Calculated properties

r2SCAN+rVV10 gives the band of the rock of CH3 bonded to Si (the 3rd highest in wavenumber of 3 such; 2 modes per cell) at the reacting site after the step N-H* + SiMe3(NMe2) → N-SiMe3* + HNMe2 on Si(100)-(2×1):H,NH2 (one of each per dimer, NH2 at the same end of every dimer in a row) (simulation cell of 1.2 nm²) (remark: the product may have lower forms) a relative contribution of the named vibration to the band of 60 %.

r2SCAN+rVV10 gives the band of the twist of CH2 bonded to two C (one mode per cell) at the reacting site after the step O-H* + Si(nPr)Cl3 → O-Si(nPr)Cl2* + HCl on OH-terminated α-cristobalite SiO2(101) with 4.9 single Si-OH groups per nm² (simulation cell of 1.6 nm²) (remark: the product may have lower forms) a relative contribution of the named vibration to the band of 71 %.